DFT results

[r2SCAN on r2SCAN+rVV10 geometries] clean anatase TiO2(101) surface, surface Ti atom (bonded to 5 O, and to Cl of the adsorbate; 0.7 Å below the adsorbate-free surface's top heavy atom) beside intact adsorbed AlMe2Cl, coverage 0.86 per nm² (remark: less sure, as electrons probably drifted into a level that the hole pulls down): Bader atomic charge q(Ti) in the core-hole final state, hole charge counted = 2.06 e